DFT results

We ran r²SCAN on Al2CrS4 (Fd-3m) and found that its net magnetization is 0.36 T and its spin polarisation at the Fermi level is 100 %. When BiYCeO₂ (I4mm) is calculated with r²SCAN, the net magnetization is 0.085 T and the spin polarisation at the Fermi level is 69 %. We ran r2SCAN+U+rVV10 on Cs2MnI5 (P4/mmm) and found that its net magnetization is 0.13 T and its spin polarisation at the Fermi level is 62 %. We ran r²SCAN on IrPuCsO₆ (C2/m) and found that its net magnetization is 0.065 T and its spin polarisation at the Fermi level is 46 %. When Mn₄MgO₈ (Imm2) is calculated with r2SCAN+U, the net magnetization is 0.49 T. We ran r2SCAN+U on Co₂LiTeO₆ (P1) and found that its net magnetization is 0.11 T. When Pd₉Fe₂Mg (P4/mmm) is calculated with r²SCAN, the net magnetization is 0.61 T and the spin polarisation at the Fermi level is -49 %. We ran r²SCAN on CrFeCuTe₄ (P4₁22) and found that its net magnetization is 0.28 T and its spin polarisation at the Fermi level is 43 %. We ran r²SCAN on IrFeTi₄ (P4/mmm) and found that its net magnetization is 0.032 T and its spin polarisation at the Fermi level is -13 %. When Pt₂Pu (Fd3̄m) is calculated with r²SCAN, the net magnetization is 1.06 T and the spin polarisation at the Fermi level is 52 %. We ran r2SCAN+rVV10 on In₂MnCuSe₄ (I4̄2m) and found that its net magnetization is 0.25 T and its spin polarisation at the Fermi level is -53 %. We ran r²SCAN on SnIrTi (F4̄3m) and found that its net magnetization is 0.19 T and its spin polarisation at the Fermi level is -71 %. When NbK₂Cl₆ (P4/mnc) is calculated with r2SCAN+rVV10, the net magnetization is 0.049 T. In experiments on AlMnCo2 (Fm-3m), the saturation magnetisation is 0.988 T (bulk). When AlMnCo₂ (P4/mmm) is calculated with r²SCAN, the net magnetization is 1.05 T and the spin polarisation at the Fermi level is 60 %. We ran r²SCAN on BaCa2Ag (Cmcm) and found that its net magnetization is 0.021 T and its spin polarisation at the Fermi level is 5 %. We ran r2SCAN+U on Y2NiFeO6 (P21/c) and found that its net magnetization is 0.64 T and its spin polarisation at the Fermi level is 100 %. We ran r2SCAN+U on MoMn₂NaF₈ (Cmmm) and found that its net magnetization is 0.50 T. We ran r²SCAN on Ir₂Co₈Fe (C2/m) and found that its net magnetization is 1.75 T and its spin polarisation at the Fermi level is -59 %. When Rh₄Ni (Immm) is calculated with r²SCAN, the net magnetization is 0.34 T and the spin polarisation at the Fermi level is 0.0 %. We ran r2SCAN+rVV10 on V₂RhHg₂S₆ (C2/m) and found that its net magnetization is 0.081 T and its spin polarisation at the Fermi level is 86 %. When VPbRbBr₆ (C2) is calculated with r2SCAN+U+rVV10, the net magnetization is 0.072 T. We ran r²SCAN on Al₂Ir₂CoMnTi₂ (P4̄m2) and found that its net magnetization is 0.18 T and its spin polarisation at the Fermi level is -33 %. We ran r²SCAN on VPd14Sn (P4/mmm) and found that its net magnetization is 0.050 T and its spin polarisation at the Fermi level is 25 %. We ran r2SCAN+U on Cr₂NbV₃P₆O₂₄ (P1) and found that its net magnetization is 0.052 T.